Calculated properties

* [ZnF(OH)(H₂O)₃] (solvent: water), trigonal bipyramidal, singlet: B3LYP-D4/C-PCM with 12 explicit outer waters av. Zn–F bond distance 1.997 Å, mean bond length ⟨Zn–OH⟩ 1.946 Å, ⟨r(Zn–OH2)⟩ 2.144 Å, number of H-bonds donated by the solute to the outer waters 5, number of HOH···solute hydrogen bonds from the outer waters 7